DFT results

HSE06 run on zinc-blende GaSb, Ga-site Pt (Pt_Ga) (remark: a charge may not be stable; a further charge may be stable) finished: lowest thermodynamically stable charge state = -2 e
optB88-vdW//rev-vdW-DF2 run on splitting of chemisorbed CH3CCH into adsorbed CH2CCH and a hydrogen adatom on Al-terminated Ni2Al3(10-11) (remark: not checked against measurements) finished: ΔE of reaction with adsorbates at infinite separation = -0.10 eV
HSE06 on r2SCAN geometries run on BP (F-43m) with a substitutional selenium concentration of 1.3×10²¹ cm⁻³ (3.12% of the phosphorus sublattice), periodic charge-neutral doping, pristine r2SCAN lattice constants, SOC not included (remark: this method missed its lab check) finished: Fermi energy E_F above the valence-band maximum (VBM) = 2.214 eV, optical (conductivity) effective mass of electrons = 0.428 m_0, unscreened free-carrier plasma energy = 2.08 eV
RPBE run on BaF2 (space group Fm-3m), fluorite phase, (001)[110] shear deformation with the remaining strain components free to relax (remark: the same calculation in r2SCAN missed its lab check; in r2SCAN an instability sets in before the peak) finished: theoretical shear strength at the first true-stress peak = 3.11 GPa
LAK on r2SCAN geometries run on non-crystalline In-Zn oxide of metal composition In:Zn = 1:5, Zn atom (bonded to 4 O at 1.90 to 1.97 Å), quenched, defect-free, sample ID 6 (remark: such values missed their lab check; a learned potential made the glass) finished: ⁶⁷Zn NMR quadrupolar coupling parameter C_Q = 21.2 MHz
HSE06 on r2SCAN geometries run on amorphous oxide with a metal composition of In:Ga:Zn = 1:4:1, O atom (bonded to 3 Ga; 2.82 Å from the defect) at an O vacancy with one H 2.6 Å away (charge -1; as H on metal; the missing O was bonded to 1 In and 2 Ga; the metals nearest to the vacant site are Ga at 1.4 Å, In at 1.9 Å, Ga at 2.1 Å, Zn at 3.1 Å and Ga at 3.4 Å) (remark: such values missed their lab check; a learned potential made the glass; metals trap two of the electrons, and in HSE06 such forms are almost never as stable as charge +1) finished: ¹⁷O C_Q = 4.91 MHz
r2SCAN-D4/SMD//B3LYP-D4 with no outer waters run on reaction [Ce(H2O)8]³⁺ + C3H6NO2⁻ ⇌ [Ce(C3H6NO2)(H2O)6]²⁺ + 2 H2O in aqueous solution, ligand, in any protonation state: β-alaninate (remark: the same calculation in ωB97M-V/SMD missed its lab check; the method's mean absolute error on like measurements is 10.1 log units; Ce's f orbital was held fixed, which can move it by several kJ/mol) finished: log10 K_assoc at T = 25 °C = 10.7
HSE06 run on HfSiO4 (space group I41/amd), Ti on Hf's site, charge +1, spin 1/2, about C1 symmetry, nucleus: O with 1 Si at 1.67 Å and 1 Hf at 2.13 Å, with the most spin finished: net p-electron spin within the atom's projector augmented-wave sphere = 0.556 electrons
PBEsol on r2SCAN geometries run on W at an Ru site in a-Ru46W28N26, sample mean, one value per site (remark: not checked against measurements; a learned potential made the glass; only 2 sites gave a value; sites were chosen for an easy hop of the host's atom) finished: E_m (hop into adjacent Ru vacancy) = 0.98 eV
r2SCAN-D4/SMD//B3LYP-D4 run on HF2⁻/NH4⁺-driven aqueous cleavage of the Si-O bond in the SiO_xN_y model cluster Si(NH2)(OH)2-OSiH3, reactants plus 3 explicit H2O, preformed etchant complex conc. 1 M, associative mechanism, alt. to lowest path found (remark: this method missed its lab check; the vibrations don't confirm a saddle) finished: Gibbs free energy barrier at 25 °C (largest rise from the reactants or any preceding minimum) = 63.1 kJ mol⁻¹
LC-ωPBE-D3(BJ)/SMD//B3LYP-D4 run on Si–N bond scission by aqueous HF/H3PO4 in the SiN_x model cluster Si(NHSiH3)2(NH2)-NHSiH3, associative route in 1 M pre-associated etchant with 3 extra explicit solvent waters (remark: this method missed its lab check; the change with temperature is unreliable; ωB97M-V's Si-N barriers are far below those from measured etch rates) finished: base-10 logarithm of the per-bond Eyring rate in s⁻¹ at 80 °C and a pre-associated etchant concentration of 1 mol L⁻¹ = 7.3, base-10 logarithm of the per-bond Eyring rate in s⁻¹ at 160 °C and a pre-associated etchant concentration of 1 mol L⁻¹ = 6.9
HSE06 ΔSCF on r2SCAN+rVV10 geometries run on bare AlN(10-10) surface, C atom (in C2H6N; bonded to 3 H and N; C-N 1.47 Å) of the adsorbed product of the step Hf(NMe2)4 → Hf(NMe2)3* + NMe2*, surface concentration Γ = 1.08 nm⁻² (remark: not checked against measurements; the product may have lower forms) finished: carbon 1s core-electron binding-energy shift relative to C bonded to 3 H and N in gaseous Hf(NMe2)4, averaged over 8 such atoms = -1.00 eV
r2SCAN on r2SCAN+rVV10 geometries run on a free-standing (100) film of 6 cation layers cut from polar orthorhombic (Pca21) ZrO2, polar axis c, 1×2 cell, bare, doped with 1 Al for Zr and 1 F for O per 51 Å² cell, dopants in the second cation layer (remark: not checked against measurements) finished: dopant solution energy per Al atom, referenced to α-Al2O3 and HF consumed and monoclinic ZrO2 and H2O released = -0.676 eV per Al, doping-induced change in the vacuum level difference (dopant-side surface minus opposite surface) = 0.33 eV
r2SCAN+rVV10 run on amorphous SiO2 with 1.4 free OH per nm², etch step (*O)2SiF2 + HF(g) → (*O)SiF3 + *OH (HF breaking the Si-O back bond, with a neighbouring group of the surface as the proton's relay; once the site has reacted with 1 HF), at the Si that starts bonded to F at 1.58, F at 1.58, O at 1.59 and O at 1.61 Å, whose 1.61 Å bond breaks, 1.45 nm² cell (remark: not checked against measurements; one patch of a glass that a learned potential made; one site of one small amorphous model; the surface is metastable, as it has a lower form) finished: pre-reaction adsorption energy (negative = favorable) = -0.56 eV
LAK on r2SCAN geometries run on heavily titanium-doped 3C-SiC (F-43m, doping concentration 1.5×10²¹ cm⁻³, 3.12% Si-site substitution), periodic charge-neutral doping, pristine r2SCAN lattice constants, SOC not included (remark: the same calculation in HSE06 missed its lab check) finished: computed E_g(doped) − E_g(undoped), taken between host-like band edges = 0.079 eV
RPBE on r2SCAN geometries run on Ta2C (space group P-3m1), Os solute, element-rich limits at μ_i = μ_i(pure element) or where a vacancy formation energy reaches zero, other compounds neglected (remark: not checked against measurements; a lower, disordered structure isn't counted; this route is in doubt) finished: equilibrium activation energy for diffusion by the interstitial mechanism, relative to its most stable site (Ta-rich limit) = 7.63 eV, equilibrium activation energy for diffusion by the interstitial mechanism, relative to its most stable site (C-rich limit) = 8.62 eV